{"compound": "RuF3 adsorbed on Al-terminated RuAl(100) precovered with 4.7 I per nm²", "system": "1.07 nm² cell", "method": "optB88-vdW//rev-vdW-DF2", "remark": "the same calculation in rev-vdW-DF2 missed its lab check on clean surfaces", "ΔE_ads (negative for stable adsorption) [eV]": -6.69}
{"compound": "AlHMe2 adsorbed on bare Mo(110)", "system": "adsorbed as the whole molecule, 0.89 per square nanometre", "method": "r2SCAN+rVV10", "remark": "this method missed its lab check; partly dissociated, with a bond stretched by over 18%; counts from the monomer, though the vapour can be largely dimers; at best metastable, as a reacted form is lower in r2SCAN+rVV10", "binding energy to the surface (negative if bound) [eV]": -2.90}
{"compound": "Sn(NMe2)4 adsorbed on α-quartz SiO2(0001) with 9.7 geminal silanols per nm²", "system": "adsorbed as the whole molecule, 0.70 per square nanometre", "method": "rev-vdW-DF2//r2SCAN+rVV10", "remark": "the same calculation in r2SCAN+rVV10 missed its lab check; at best metastable, as a reacted form is lower in r2SCAN+rVV10", "binding energy to the surface (negative if bound) [eV]": -0.88}
{"compound": "W(110) with adsorbed CH₃CH₂CH₃", "method": "optB88-vdW//rev-vdW-DF2", "remark": "the same calculation in rev-vdW-DF2 missed its lab check", "ΔE_ads (negative for stable adsorption) [eV]": -0.44, "formation energy referenced to gas-phase CH₄ and H₂ [eV]": 0.90}
{"compound": "Zr(NEtMe)4 adsorbed on hydroxylated anatase TiO2(001), with 4.7 terminal OH per nm²", "system": "adsorbed as the whole molecule, 0.39 per square nanometre", "method": "HSE06-D3//r2SCAN+rVV10", "remark": "not checked against measurements; the gap nearly closes, so it's sensitive to the cell and method; the real surface's reconstruction is left out; at best metastable, as a reacted form is lower in r2SCAN+rVV10", "binding energy to the surface (negative if bound) [eV]": -1.27}
{"compound": "Mo(C₆H₆)₂ on an a-Al₂O₃ surface with an OH density of 7.2 nm⁻²", "system": "adsorbed as the whole molecule, 0.90 per square nanometre", "method": "HSE06-D3//r2SCAN+rVV10", "remark": "not checked against measurements; one small patch, and a learned potential made the glass; the surface is metastable, as it has a lower form", "binding energy to the surface (negative if bound) [eV]": -1.05}
{"compound": "acetic acid adsorbed on bare β-Si3N4(0001)", "system": "coverage 0.67 per nm², intact", "method": "r2SCAN+rVV10", "remark": "not checked against measurements; the surface is metastable, as it has a lower form; at best metastable, as a reacted form is lower in r2SCAN+rVV10", "binding energy to the surface (negative if bound) [eV]": -2.87}
{"compound": "MeNH2 adsorbed on fluorinated monoclinic HfO2(-111), with 18.3 F per nm²", "system": "adsorbed as the whole molecule, 0.76 per square nanometre", "method": "RPBE-D3//r2SCAN+rVV10", "remark": "not checked against measurements; the surface is metastable, as it has a lower form; a bond of the surface opens", "binding energy to the surface (negative if bound) [eV]": -1.29}
{"compound": "CO adsorbed on Ru(0001) precovered with 7.9 O per nm²", "system": "1.02 nm² cell", "method": "optB88-vdW//rev-vdW-DF2", "remark": "the same calculation in rev-vdW-DF2 missed its lab check on clean surfaces", "ΔE_ads (negative for stable adsorption) [eV]": -1.60, "ΔE_ads relative to the clean surface (positive = weaker adsorption) [eV]": 0.39}
{"compound": "SiH2(NEt2)2 adsorbed on TiN(111), with a full layer of O in the places of the next N, and H on one O in three", "system": "coverage 0.62 per nm², intact", "method": "vdW-DF2", "remark": "not checked against measurements; an idealized termination; at best metastable, as a reacted form is lower in r2SCAN+rVV10", "binding energy to the surface (negative if bound) [eV]": -0.90}
{"compound": "AlMe2Cl adsorbed on bare tetragonal SrTiO3(001), TiO2-ended", "system": "adsorbed as the whole molecule, 0.83 per square nanometre", "method": "r2SCAN+rVV10", "remark": "not checked against measurements; partly dissociated, with a bond stretched by over 18%; the real surface's reconstruction is left out; counts from the monomer, though the vapour can be largely dimers; at best metastable, as a reacted form is lower in r2SCAN+rVV10", "binding energy to the surface (negative if bound) [eV]": -2.85}
{"compound": "adsorbed cyclo-CH₂CH₂CH₂CHCH on the (111) surface of iridium", "method": "optB88-vdW//rev-vdW-DF2", "remark": "the same calculation in rev-vdW-DF2 missed its lab check", "ΔE_ads (negative for stable adsorption) [eV]": -1.52, "formation energy referenced to gas-phase CH₄ and H₂ [eV]": 3.28}
{"compound": "atomic H adsorbed on graphite(0001)", "system": "areal density of adsorbates: 0.77 nm⁻²", "method": "r2SCAN+rVV10", "remark": "not checked against measurements", "binding energy to the surface (negative if bound) [eV]": -0.84, "adsorption energy referenced to half a gas-phase H₂ molecule [eV]": 1.49}
{"compound": "RuCp2 adsorbed on bare InP(110)", "system": "adsorbed as the whole molecule, 0.68 per square nanometre", "method": "rev-vdW-DF2//r2SCAN+rVV10", "remark": "the same calculation in r2SCAN+rVV10 missed its lab check", "binding energy to the surface (negative if bound) [eV]": -0.64}
{"compound": "Ti(NMe2)4 adsorbed on Si(100)-(2×1), with one F on each dimer atom", "system": "adsorbed as the whole molecule, 0.85 per square nanometre", "method": "r2SCAN+rVV10", "remark": "not checked against measurements; partly dissociated, with a bond stretched by over 18%; at best metastable, as a reacted form is lower in r2SCAN+rVV10", "binding energy to the surface (negative if bound) [eV]": -1.33}
{"compound": "CoCp(CO)2 adsorbed on hydroxylated monoclinic ZrO2(-111), with 4.5 bridging OH per nm²", "system": "adsorbed as the whole molecule, 0.75 per square nanometre", "method": "HSE06-D3//r2SCAN+rVV10", "remark": "not checked against measurements", "binding energy to the surface (negative if bound) [eV]": -0.99}